Simulation summary

Task: estimate the r2SCAN-D4/SMD//B3LYP-D4 result for the aqueous oxidation of the Si-H bond of Si(GeH3)(OH)2-H (a cluster model of SiGe) by H2O2 (3 further explicit waters, etchant at 1 mol/L, multistep oxidation) (remark: this method missed its lab check; in ωB97M-V/SMD it lies below a neighboring minimum, so is no barrier from that side).
Answer: first transition-state free energy with respect to infinitely separated reactants (silicon–oxygen bond formation and hydrogen transfer, 25 °C) 51.9 kJ/mol

Task: estimate the CCSD(T)//ωB97X-D3(BJ) result for the gas-phase insertion SiH3N(CH3)2 + SiCl2 → CH3N(CH3)SiH2SiHCl2.
Answer: molar reaction enthalpy ΔrH at T = 298 K -140.0 kJ/mol

Task: estimate the ωB97X-D3(BJ) result for the gas-phase protolysis Ir(C2H4)2Cp + HCOOH → Ir(C2H4)2(HCOO) + CpH.
Answer: entropy of reaction at 298 K and 1 bar 6.2 J/(mol K) and vibrational zero-point term in ΔrH -4.3 kJ/mol

Task: estimate the HSE06 on r2SCAN+rVV10 geometries result for wz-Al₀.₆₇Sc₀.₃₃N with Ti and compensating vacancies on 6.25% and 2.08% of the cation lattice sites, respectively (no applied stress, one quasirandom Al₂₈Sc₁₆Ti₃N₄₈ supercell, lowest-energy route found for polarity inversion of 48 f.u., path unconstrained) (remark: not checked against measurements).
Answer: barrier height for polarization switching 32.6 meV per formula unit

Task: estimate the GGA-PBEsol result for the band of the umbrella of CH3 bonded to C (3 modes per cell) at the reacting site after the step N-H* + Hf(NEtMe)4 → N-Hf(NEtMe)3* + HNEtMe on α-cristobalite SiO2(101) with 4.9 NH2 per nm² (1.6 nm² cell) (remark: not checked against measurements; one of several forms of this termination; the product may have lower forms; rough, from few k-points).
Answer: infrared band strength per cell, summed over the two in-plane axes 87 km/mol

Q: What does transition-state theory on HSE06-D3(BJ)//r2SCAN+rVV10 with a ωB97M-V cluster correction give for the etch step (*Si)SiH(OH)2 + HF(g) → *SiH + SiHF(OH)2(g) (HF breaking the last Si-Si back bond) on Si(111), with one H on each top Si atom (1.15 nm² cell) (remark: r2SCAN+rVV10 missed its lab check on barriers)?
A: The log10 of the reaction rate per free site in s⁻¹ from the gas phase at 1 Torr and 25 °C is -18.3, the log10 of the reaction rate per free site in s⁻¹ from the gas phase at 1 Torr and 250 °C is -9.5, the log10 of the reaction rate per free site in s⁻¹ from the gas phase at 1 Torr and 600 °C is -4.7, the common logarithm of the rate coefficient in s⁻¹ for crossing the barrier from the adsorbed state at 25 °C is -14.3, the common logarithm of the rate coefficient in s⁻¹ for crossing the barrier from the adsorbed state at 250 °C is -2.9 and the common logarithm of the rate coefficient in s⁻¹ for crossing the barrier from the adsorbed state at 600 °C is 3.2.

Q: What does r2SCAN on r2SCAN+rVV10 geometries give for a C atom (bonded to O and Co; C-O 1.16 Å, C-Co 1.72 Å) of intact adsorbed dicobalt hexacarbonyl tert-butylacetylene on pristine surface of amorphous InGaZnO₄ (0.86 nm⁻² coverage) (remark: one small patch, and a learned potential made the glass; less sure, as electrons probably drifted into a level that the hole pulls down)?
A: The QTAIM charge of C in the presence of the core hole, including the hole's charge is 0.39 e and the core-hole-induced increase in the adsorbate's Bader electron count (overestimates CT) is 0.11.

Task: estimate the transition-state theory on HSE06//r2SCAN+rVV10 with r2SCAN+rVV10's prefactor result for a single Mn atom adsorbed on monolayer MoS₂ (remark: the same calculation in r2SCAN+rVV10 missed its lab check on barriers; functionals disagree on its spin).
Answer: k_hop per path along the easiest direction (T = 25 °C) 3.2e+09 s⁻¹, k_hop per path along the easiest direction (T = 100 °C) 1.4e+10 s⁻¹, k_hop per path along the easiest direction (T = 250 °C) 7.1e+10 s⁻¹ and k_hop per path along the easiest direction (T = 400 °C) 1.8e+11 s⁻¹